DFT results

Calculations on Ag on Si's site next to interstitial H in diamond cubic Si (Fd-3m) (net spin 2 μB at charge 0 and 1 μB at charge -1) with HISS (remark: the spin is unsure; from an extrapolated curve; such barriers missed their lab check, and real ones can be far lower) yield a classical barrier to electron trapping by the defect in charge state 0, from configuration-coordinate curves of 0.30 eV. Calculations on Li(Ga) in beta-gallium oxide (on Ga bonded to 4 O at 1.84 Å on average, magnetization 3 μB per cell at charge +1 and 2 μB per cell at charge 0, not the lowest-energy form at charge 0) with r²SCAN (remark: the spin is unsure; the host also self-traps holes; from an extrapolated curve; such barriers missed their lab check, and real ones can be far lower) yield a classical barrier for hole capture at charge state 0 (configuration-coordinate diagram) of 0.07 eV and a Marcus hole-capture barrier, q = 0 of 0.07 eV. Calculations on V(N) in β-silicon nitride (P6₃/m, #176) (nitrogen site having 3 silicon neighbours, mean distance 1.73 Å, excess of spin-up over spin-down worth 1 μB at charge +2 and 0 μB at charge +1) with DD-r²SCAN (remark: one charge is never the lowest (negative U); from an extrapolated curve; such barriers missed their lab check, and real ones can be far lower) yield a classical barrier for hole capture at charge state +1 (configuration-coordinate diagram) of 0.10 eV and a Marcus hole-capture barrier, q = +1 of 0.11 eV. Calculations on N(Ga) in wurtzite gallium nitride (P6₃mc, #186) (total spin moment of 0 μB in the 0 charge state and 1 μB in the -1 charge state, with a metastable structure in the 0 charge state) with DD-r²SCAN (remark: such barriers missed their lab check, and real ones can be far lower) yield a classical barrier to electron trapping by the defect in charge state 0, from configuration-coordinate curves of 0.28 eV, a Marcus activation energy for electron capture by the defect in charge state 0 of 0.08 eV and a Marcus hole-capture barrier, q = -1 of 0.70 eV. Calculations on Te(O) in monoclinic hafnium oxide (oxygen site having 3 hafnium neighbours, mean distance 2.08 Å, excess of spin-up over spin-down worth 0 μB at charge +2 and 1 μB at charge +1) with HSE (remark: it has rearranged away from the named sites; one charge is never the lowest (negative U); from an extrapolated curve; such barriers missed their lab check, and real ones can be far lower) yield a classical barrier to electron trapping by the defect in charge state +2, from configuration-coordinate curves of 0.13 eV. Calculations on P(Si) in α-quartz silica (P3₂21, #154) (N↑ − N↓ equivalent to 0 μB at q = +1 and 1 μB at q = 0) with r²SCAN (remark: one charge is never the lowest (negative U); from an extrapolated curve; such barriers missed their lab check, and real ones can be far lower) yield a classical barrier to electron trapping by the defect in charge state +1, from configuration-coordinate curves of 0.51 eV, a Marcus activation energy for electron capture by the defect in charge state +1 of 0.43 eV and a Marcus hole-capture barrier, q = 0 of 0.18 eV. With HISS, we obtain for Nᵢ in monoclinic IGZO (P2/m, #10) (cation-ordered cell, M = 2 μB at charge +1, M = 1 μB at charge 0, metastable structure in charge state +1) (remark: one charge is never the lowest (negative U); such barriers missed their lab check, and real ones can be far lower) a classical barrier to electron trapping by the defect in charge state +1, from configuration-coordinate curves of 0.00 eV, a Marcus activation energy for electron capture by the defect in charge state +1 of 0.00 eV, a classical barrier for hole capture at charge state 0 (configuration-coordinate diagram) of 0.19 eV and a Marcus hole-capture barrier, q = 0 of 0.11 eV. Calculations on V(O) in sapphire (alumina) (N↑ − N↓ equivalent to 1 μB at q = +1 and 0 μB at q = 0) with r²SCAN (remark: such barriers missed their lab check, and real ones can be far lower) yield a classical barrier to electron trapping by the defect in charge state +1, from configuration-coordinate curves of 0.99 eV, a Marcus activation energy for electron capture by the defect in charge state +1 of 0.76 eV, a classical barrier for hole capture at charge state 0 (configuration-coordinate diagram) of 0.46 eV and a Marcus hole-capture barrier, q = 0 of 0.46 eV. With HSE, we obtain for Hg(Zr) in monoclinic zirconia (N↑ − N↓ equivalent to 0 μB at q = +2 and 1 μB at q = +1) (remark: the host also self-traps holes; such barriers missed their lab check, and real ones can be far lower) a classical barrier for hole capture at charge state +1 (configuration-coordinate diagram) of 0.03 eV and a Marcus hole-capture barrier, q = +1 of 0.04 eV. With DD-r²SCAN, we obtain for the V(C)–V(C) pair in 4H-silicon carbide (P6₃mc, #186) (both on k sites of C, spin moment 1 μB in charge state +1 and 0 μB in charge state 0) (remark: from an extrapolated curve; such barriers missed their lab check, and real ones can be far lower) a classical barrier to electron trapping by the defect in charge state +1, from configuration-coordinate curves of 0.57 eV and a classical barrier for hole capture at charge state 0 (configuration-coordinate diagram) of 1.93 eV. Calculations on Zn(La) in A-lanthanum oxide (N↑ − N↓ equivalent to 1 μB at q = -2 and 0 μB at q = -3) with HSE (remark: one charge is never the lowest (negative U); the host also self-traps holes; such barriers missed their lab check, and real ones can be far lower) yield a classical barrier for hole capture at charge state -3 (configuration-coordinate diagram) of 2.27 eV and a Marcus hole-capture barrier, q = -3 of 1.33 eV. Calculations on Mg(Hf) in monoclinic HZO (Pc, #7) (total spin moment of 1 μB in the +1 charge state and 0 μB in the 0 charge state, with a metastable structure in the 0 charge state) with HSE (remark: the same atoms are lower as another defect; such barriers missed their lab check, and real ones can be far lower) yield a classical barrier to electron trapping by the defect in charge state +1, from configuration-coordinate curves of 1.94 eV. Calculations on Mn(Zn) in wurtzite zinc oxide (P6₃mc, #186) (N↑ − N↓ equivalent to 4 μB at q = +1 and 5 μB at q = 0) with HISS (remark: from an extrapolated curve; such barriers missed their lab check, and real ones can be far lower) yield a classical barrier for hole capture at charge state 0 (configuration-coordinate diagram) of 0.00 eV. With DD-r²SCAN, we obtain for Co on Ge's site in diamond-cubic Ge (Fd-3m) (net spin 1 μB at charge 0 and 2 μB at charge -1) (remark: may be a broken-symmetry spin state; depends on the cell's size; from an extrapolated curve; such barriers missed their lab check, and real ones can be far lower) a classical barrier to electron trapping by the defect in charge state 0, from configuration-coordinate curves of 1.52 eV and a classical barrier for hole capture at charge state -1 (configuration-coordinate diagram) of 0.34 eV. Calculations on Irᵢ in zincblende gallium arsenide (total spin moment of 2 μB in the +1 charge state and 1 μB in the 0 charge state, with a metastable structure in the +1 charge state) with HISS (remark: the spin is unsure; from an extrapolated curve; such barriers missed their lab check, and real ones can be far lower) yield a classical barrier for hole capture at charge state 0 (configuration-coordinate diagram) of 0.03 eV. Calculations on Pd on Si's site in zinc-blende SiGe (F-43m) (an ordered alloy, net spin 1 μB at charge -1 and 0 μB at charge -2) with HSE (remark: the spin is unsure; from an extrapolated curve; such barriers missed their lab check, and real ones can be far lower) yield a classical barrier for hole capture at charge state -2 (configuration-coordinate diagram) of 1.18 eV. With DD-r²SCAN, we obtain for V(Si) in zircon-type hafnium silicate (N↑ − N↓ equivalent to 2 μB at q = 0 and 1 μB at q = -1) (remark: the same atoms are lower as another defect; from an extrapolated curve; such barriers missed their lab check, and real ones can be far lower) a classical barrier to electron trapping by the defect in charge state 0, from configuration-coordinate curves of 2.29 eV and a classical barrier for hole capture at charge state -1 (configuration-coordinate diagram) of 0.77 eV.